Simulation summary

pair of neutral Sc and Xe atoms in vacuum, lowest-energy spin-unrestricted solution found by scalar-relativistic r2SCAN => net number of unpaired spins at a separation of 0.8 Å 1, net number of unpaired spins at a separation of 0.9 Å 1, net number of unpaired spins at a separation of 1 Å 3, net number of unpaired spins at a separation of 1.1 Å 5, net number of unpaired spins at a separation of 1.2 Å 5, net number of unpaired spins at a separation of 1.3 Å 3
an isolated pair of neutral Sr and Te atoms, lowest electronic state found, spin-unrestricted by scalar-relativistic CCSD(T) (remark: unlike r2SCAN's) => net number of unpaired spins at a separation of 0.45 Å 2, net number of unpaired spins at a separation of 1.4 Å 0.00
pair of neutral Rb and Bi atoms in vacuum, lowest-energy spin-unrestricted solution found by scalar-relativistic LDA (remark: unlike r2SCAN's) => net number of unpaired spins at a separation of 2.4 Å 0.00
an isolated pair of neutral Rb and Sn atoms, lowest electronic state found, spin-unrestricted by scalar-relativistic MP2 (remark: unlike r2SCAN's) => net number of unpaired spins at a separation of 0.7 Å 1
pair of neutral Fe and I atoms in vacuum, lowest-energy spin-unrestricted solution found by scalar-relativistic r2SCAN => net number of unpaired spins at a separation of 1.3 Å 3, net number of unpaired spins at a separation of 1.4 Å 3, net number of unpaired spins at a separation of 1.5 Å 3, net number of unpaired spins at a separation of 1.6 Å 3, net number of unpaired spins at a separation of 1.8 Å 3, net number of unpaired spins at a separation of 2 Å 3